Calculated properties

GGA-PBEsol gives a neutral missing gold atom ($\mathrm{V_{Au}}$) (8-fold site) in ZnAu$_{3}$Y$_{4}$ in P4/mmm (pure-element reservoirs, 32-atom supercell) (remark: doubtful) an E$_{form}$ of 2.06 eV.

AM05 predicts that a neutral zirconium-on-nickel antisite ($\mathrm{Zr_{Ni}}$) in GaNi$_{4}$Zr in F-43m (pure-element reservoirs, 24-atom supercell) (remark: doubtful: it includes the strain energy of another functional's geometry) has an E$_{form}$ of 1.13 eV.

GGA-PBEsol predicts that V2Ga3Si in Fdd2 has an enthalpy of formation of -0.13 eV atom⁻¹.

HSE06 predicts that a neutral Se vacancy (site 1 of 4) in Sc2GeSe4 in R3m (28-atom cell) has a calculated width of the largest electronic gap close to E$_{F}$ of 0.936 eV and a calculated energy of the lowest unoccupied state relative to the highest occupied state of 0.000 eV.

PET-OMat-S (machine-learned potential) gives Co$_{6}$Fe$_{2}$Mn$_{3}$Ge in Imm2 a bulk modulus K of 169 GPa.

PET-OMAD-S (machine-learned potential) gives a neutral Li interstitial in Ge8S3Te5 in Cm (32-atom cell, from the pure elements) an E$_{form}$ of -0.81 eV.

GGA-PBEsol gives a neutral missing oxygen atom ($\mathrm{V_{O}}$) in InZnNO in Pmc2$_{1}$ (32-atom simulation cell) a calculated width of the largest electronic gap close to E$_{F}$ of 0.925 eV and a calculated energy of the lowest unoccupied state relative to the highest occupied state of 0.925 eV.

LDA predicts that a (100) slab of BiTi$_{2}$ in I4/mmm (thickness t = 6.1 Å) has an electronic DOS in a window of about ±0.2 eV centered on the Fermi energy of 1.705 states/eV per atom.

GGA-PBEsol gives Ni$_{4}$Co$_{3}$Mo in I4/mmm an atomic volume of 10.9 Å³ per atom.

rigid-ion Morse (force field) gives a (11-20) slab of NiGeO$_{3}$ in R-3 (thickness t = 4.9 Å) a specific surface energy of 1.84 J m⁻².

r²SCAN+D3(BJ) gives a neutral missing sulfur atom ($\mathrm{Va_{S}}$) (site 4 of 4) in VMo$_{2}$WS$_{8}$ in P-6m2 (36-atom simulation cell) an electronic DOS in a window of about ±0.4 eV centered on the Fermi energy of 0.138 states/eV per atom, a spin polarisation near the Fermi level of -10.46 %, a M$_{tot}$ per cell of 1.113 μB and a largest local spin magnetic moment μ$_{spin}$ of 0.318 μB.

WC predicts that the (11-20) surface of Sr3SSe2 in P-3m1 (10.8 Å film) (remark: doubtful: it includes the strain energy of another functional's geometry) has a specific surface energy of 0.81 J m⁻².